DFT results

When monoclinic GaAlAs₂ [Pm, No. 6] is calculated with GFN1-xTB (tight binding), the configurational energy (Cm ordering taken as zero) is -1.643 meV atom⁻¹.
We ran PBEsol+D3(BJ) on orthorhombic MgZnO₂ [Pmn2₁, No. 31] and found that its configurational energy (Cm ordering taken as zero) is 3.634 meV atom⁻¹.